First-principles data

| compound | system | method | remark | result |
|---|---|---|---|---|
| the reaction AlH2(CH2CHCH2)* → AlH(CH2CHCH2)* + H* on Al/Ir-terminated IrAl(110) | - | RPBE//rev-vdW-DF2 | this method puts whole depositions too far uphill; a bond is so stretched that an adsorbate may be little more than its pieces | reaction energy for separately adsorbed reactants and products 0.16 eV |
| amorphous Si₃N₄, surface groups: 4.3 NH₂/nm² + 4.3 NH/nm² | reaction N-H* + Ru(EtCp)(dmpd) → N-Ru(dmpd)* + EtCpH (Ru(EtCp)(dmpd) = (2,4-dimethylpentadienyl)(ethylcyclopentadienyl)ruthenium) at a full inhibitor layer of acetic acid (bound by AcOH + NH2* → C2H3O2* + NH3; 4.3 per nm²), less one molecule per cell,, A = 1.16 nm² per cell | ωB97M-V//r²SCAN+rVV10 | not checked against measurements; its edge-sharing tetrahedra may be unusually reactive; one patch of a glass that a learned potential made; the slab has a lower form | reaction energy to the fully separated products, referenced to the separated reactants 1.86 eV |
| clean aluminum (111) surface | reaction MoCl4* → MoCl3* + Cl* (further dissociation; following MoCl5 → MoCl4* + Cl*; the grafted Mo is bonded to four Al of the surface), A = 1.10 nm² per surface cell | r²SCAN+rVV10 | not checked against measurements | E_rxn to the product, at the best site located 0.17 eV |
| CHCHCHCCCHO* → CCHCHCCCHO* + H* on Rh(211) | - | optB88-vdW//rev-vdW-DF2 | not checked against measurements | reaction energy for separately adsorbed reactants and products -0.33 eV |
| NHNH* dissociation to NHN* and H* on the Mo/N termination of β-Mo₂N(001) | - | r²SCAN+rVV10//rev-vdW-DF2 | not checked against measurements | reaction energy for separately adsorbed reactants and products -0.05 eV |
| Si(100)(2×1)-F, one F atop each dimer atom | etch step (*Ge)SiF3 → *GeF + SiF2(g) (SiF2 leaving; once the site has reacted with 2 F2; Ge in place of three of the site's Si neighbours), surface area of 1.18 nm² per cell | rev-vdW-DF2//r²SCAN+rVV10 | r2SCAN+rVV10 missed its lab check on desorption | energy of reaction with the products at infinite separation 2.88 eV; E_des(product) 0.47 eV |
| bare Mo(110) | reaction Mo(NMe2)4 → Mo(NMe2)3* + NMe2* (Mo(NMe2)4 = tetrakis(dimethylamido)molybdenum) at a full inhibitor layer of aniline (bound by aniline → C6H6N* + ½ H2; 2.6 per nm²), less one molecule per cell,, 1.54 nm² cell | r²SCAN+rVV10 | not checked against measurements | ΔEr for forming the adsorbed products from the non-interacting reactants -0.71 eV |
| CCCCC(a) → CCCC(a) + C(a), CoAl(110), Al/Co termination | - | rev-vdW-DF2 | not checked against measurements | reaction energy for separately adsorbed reactants and products -0.18 eV |
| SiHCH₃* decomposition to SiCH₃* + H* on the Si termination of C49-TiSi₂(021) in the a < c < b cell setting | - | rev-vdW-DF2 | not checked against measurements | reaction energy for separately adsorbed reactants and products -0.45 eV |
| clean (100)-oriented TiN surface | reaction [C2H6N]* + Ru(tmm)(CO)3 → [C2H6N]Ru(tmm)(CO)2* + CO (Ru(tmm)(CO)3 = tricarbonyl(trimethylenemethane)ruthenium) at a full inhibitor layer of bis(dimethylamino)dimethylsilane (bound by SiMe2(NMe2)2 → SiC4H12N* + C2H6N*; 1.1 per nm²), A = 1.78 nm² per cell | optB88-vdW//r²SCAN+rVV10 | not checked against measurements; its electronic state is in doubt; other bonds change too | ΔEr for forming the adsorbed products from the non-interacting reactants 0.57 eV; reaction energy to the fully separated products, referenced to the separated reactants 1.54 eV |
| reaction Al(C2H5)2(dmap)* → Al(C2H5)2* + dmap* on Al/Ni-terminated NiAl(110) | dmap: 1-dimethylamino-2-propoxide | rev-vdW-DF2 | this method puts whole depositions too far uphill | reaction energy for separately adsorbed reactants and products 0.48 eV |
| decomposition of HfHN* into HfH* and N* over Hf/N-terminated HfN(100) | - | rev-vdW-DF2 | this method puts whole depositions too far uphill; the program warned about an electronic state | reaction energy for separately adsorbed reactants and products 2.87 eV |
| SiO₂ glass of ordinary density modelled by the bond-switching method | reaction Si-O + NH3 → Si-NH2 + H-O of one molecule with one Si-O bond, for one representative 1.62 Å Si–O bond, attacked Si coordinated by 4 O, leaving O by 2 Si, Si–O–Si angle 157° | r²SCAN+rVV10 | this method missed its lab check on reaction energies; the glass is a bond-switching model | reaction energy relative to the gas-phase molecule and the pristine glass (negative = exothermic) 1.26 eV |
| amorphous Al₂O₃ with 7.2×10¹⁴ OH/cm² | reaction O-H* + AsH3 → O-AsH2* + H2, A = 1.11 nm² per cell | optB88-vdW//r²SCAN+rVV10 | not checked against measurements; a product has no bond to the surface, and might desorb; includes a surface proton's move; one patch of a glass that a learned potential made; the slab has a lower form | ΔEr for forming the adsorbed products from the non-interacting reactants 0.15 eV; reaction energy to the fully separated products, referenced to the separated reactants 0.29 eV; net reaction energy with reactants and products at infinite separation and the surface annealed -0.07 eV; energy of desorption of the volatile product 0.14 eV |
| fluorinated monoclinic ZrO2(-111), with 18.0 F per nm² | etch step *ZrF4 + HF(g) → *ZrF4-F + H (on 1 O) (HF splitting its H-F bond), at a site with one Zr that starts bonded to O at 1.97, O at 1.99, O at 2.24, F at 2.02, F at 2.07, F at 2.16 and F at 2.36 Å, 1.33 nm² cell | rev-vdW-DF2//r²SCAN+rVV10 | not checked against measurements; the product is barely a minimum; the surface is metastable, as it has a lower form | product energy relative to the separated reactants 0.56 eV |
| CF₂C(O)O* → CFC(O)O* + F* on Ir(111) | - | optB88-vdW//rev-vdW-DF2 | not checked against measurements | reaction energy for separately adsorbed reactants and products -0.09 eV |
| clean (110) surface of tungsten | reaction Hf(NMe2)4 → Hf(NMe2)3* + NMe2* (Hf(NMe2)4 = tetrakis(dimethylamido)hafnium) at a full inhibitor layer of butyl(dimethylamino)dimethylsilane (bound by SiMe2(nBu)(NMe2) → SiC8H20N* + ½ H2; 2.0 per nm²), less one molecule per cell,, A = 1.48 nm² per cell | r²SCAN+rVV10 | not checked against measurements | ΔEr for forming the adsorbed products from the non-interacting reactants -1.67 eV |
| the reaction AlCpCl2* → AlCl2* + (Cp)* on Al-terminated Al3Ti(110) | - | rev-vdW-DF2 | this method puts whole depositions too far uphill | reaction energy for separately adsorbed reactants and products 0.27 eV |
| Ni(CH₂CHCH₂)* → Ni* + CH₂CHCH₂* on the Ni/Si-terminated NiSi(111) surface | - | optB88-vdW//rev-vdW-DF2 | this method puts whole depositions too far uphill | reaction energy for separately adsorbed reactants and products -0.56 eV |
| loss of one CH₃CH(CH₂)CH₃ ligand from Al(CH₃CH(CH₂)CH₃)2(acac)* to form Al(CH₃CH(CH₂)CH₃)(acac)* and CH₃CH(CH₂)CH₃* on the Al/Sc termination of Al₃Sc(111) | acac: acetylacetonate | RPBE//rev-vdW-DF2 | this method puts whole depositions too far uphill | reaction energy for separately adsorbed reactants and products -0.27 eV |
| dissociation of adsorbed cyclo[CH(SiH₃)CHCHCHCH] into adsorbed Cp and SiH₃ on Si-terminated IrSi(011) (lattice parameters b < a < c) | - | optB88-vdW//rev-vdW-DF2 | not checked against measurements | reaction energy for separately adsorbed reactants and products -0.73 eV |
| surface reaction SiFN(CH₃)₂(a) → N(CH₃)₂(a) + SiF(a) over Si-terminated PtSi(011) (axes b < a < c) | - | RPBE//rev-vdW-DF2 | not checked against measurements | reaction energy for separately adsorbed reactants and products -0.25 eV |
| reaction Ru(C6H6)(chd)* → Ru(cyclo[CCHCHCHCHCH])(chd)* + H* on Ru(10-11) | chd: 1,3-cyclohexadiene | optB88-vdW//rev-vdW-DF2 | this method puts whole depositions too far uphill | reaction energy for separately adsorbed reactants and products -3.02 eV |
| reaction Cu(cyclo[CCH2CH2CHCHCH2CH2CH])* → Cu* + cyclo[CCH2CH2CHCHCH2CH2CH]* on Al-terminated θ-CuAl2(001) | - | rev-vdW-DF2 | this method puts whole depositions too far uphill; the surface itself rearranges | reaction energy for separately adsorbed reactants and products -0.02 eV |